First-principles data

Crystal & Symmetry & System & Method & Remark & log₁₀ D_tr of Na (or upper bound) at 600 K for a vacancy fraction of 4% on its sublattice (classical MD, DFT-corrected potential) [cm²/s] & Base-10 logarithm of the sodium ion conductivity (or its upper limit) at 600 K with 4% vacancies on the sodium sublattice from molecular dynamics using a DFT-corrected interatomic potential [S/cm] \\
\hline
sodium cobalt titanium oxide (NaCoTiO4) & P2_1/m, monoclinic & element: Na, temperature: 600, vacancies: 4 & PET-MAD corrected by r2SCAN, by classical dynamics & an upper limit & -5.77 & -0.69 \\